Computed values

NaMgF3 in Pnma, ion: Na, by: vacancy | the learned potential PET-MAD (on structures that it relaxed and DFT didn't) | E_m for Na vacancy migration (ML potential) 1.22 eV | Na vacancy migration barrier for 3D diffusion (machine-learning potential) 1.23 eV